Calculated properties

[r²SCAN] Co_Si substitutional defect at the (112) symmetric [1-10]-tilt grain boundary in C11b WSi2, 1 solute atom per 0.82 nm² (remark: not checked against measurements): Rice-Wang embrittlement energy per solute atom, signed negative for embrittlers and positive for cohesion enhancers, solute not redistributed after cleavage = 0.64 eV, change in work of separation per area, solute retained at the site exposed by cleavage = 0.13 J m-2, surface binding energy of the solute with respect to a substitutional site in bulk WSi2, solute left in place on cleavage, negative for binding = -0.39 eV
[RPBE] Ga in the Mo Σ17 (530)[001] symmetric tilt GB (bcc), 1 solute atom per 0.87 nm² (remark: only its sign in r2SCAN was checked against measurements): Rice-Wang embrittlement energy per solute atom, signed negative for embrittlers and positive for cohesion enhancers, solute at its lowest-energy site on either fracture surface = -1.35 eV
[RPBE] substitutional O on N sites at the (10-12) twin boundary of WC-type TaN, 1 solute atom per 0.69 nm² (remark: not checked against measurements): Rice-Wang embrittlement energy per solute atom, signed negative for embrittlers and positive for cohesion enhancers, solute at its lowest-energy site on either fracture surface = -1.46 eV
[RPBE] S substituting for Ir at the coincidence interface of IrAl(110) with Ta-terminated WC-type TaN(0001), 1 solute per 1.14 nm², 9:16 surface unit cell match, twist angle 5.9°, TaN strain -0.4% and -4.2% (remark: the same calculation in r2SCAN missed its lab check; an idealized interface, with no sites tried inside the TaN; the conductor would break within itself first): Rice-Wang change in cleavage work per impurity atom (negative when embrittling), impurity left on the TaN side of the cleaved interface = -3.60 eV
[PBEsol] F at the coincidence interface of Ir(111) with N-terminated WC-type TaN(0001), one solute atom per 1.02 nm², matched at 16:13 surface cells, rotated by 13.9°, TaN strained by 2.7% and 2.7% (remark: the same calculation in r2SCAN missed its lab check; an idealized interface, with no sites tried inside the TaN; the fracture surfaces are metastable): Rice-Wang change in cleavage work per impurity atom (negative when embrittling), impurity left on the TaN side of the cleaved interface = -4.27 eV
[RPBE] Co substituting for Ti at the coincidence interface of C54 TiSi2(001) with Ti-terminated TiN(111), one solute atom per 1.38 nm², matched at 7:19 surface cells, rotated by 4.2°, TiN strained by -3.1% and -3.6%, with a the shortest axis and c the longest (remark: the same calculation in r2SCAN missed its lab check; an idealized interface, with no sites tried inside the TiN; the host has moments that may be an artifact; the interface was relaxed in a higher electronic state; the fracture surfaces are metastable; the conductor would break within itself first): Rice-Wang change in cleavage work per impurity atom (negative when embrittling), impurity left on the TiN side of the cleaved interface = 1.58 eV
[r²SCAN] Ni-for-Si substitution at the CSL interface of tetragonal MoSi2(110) and TiN(111) (Ti-terminated), 1 solute per 0.71 nm², 4:9 surface unit cell match, twist angle 0.1°, TiN strain 0.9% and 0.6% (remark: this method missed its lab check; an idealized interface, with no sites tried inside the TiN; the conductor would break within itself first): Rice-Wang change in cleavage work per impurity atom (negative when embrittling), impurity left on the TiN side of the cleaved interface = 0.60 eV, shift in the work of separation per unit interface area due to segregation, for cleavage leaving the solute on TiN = 0.14 J m-2
[RPBE] interstitial N at the coincidence interface of Pnma NiSi(010) with Ta-terminated WC-type TaN(0001), 1 solute per 1.42 nm², 5:19 surface unit cell match, twist angle 7.4°, TaN strain 3.5% and -3% (remark: the same calculation in r2SCAN missed its lab check; an idealized interface, with no sites tried inside the TaN; the conductor would break within itself first): Rice-Wang change in cleavage work per impurity atom (negative when embrittling), impurity left on the TaN side of the cleaved interface = -1.68 eV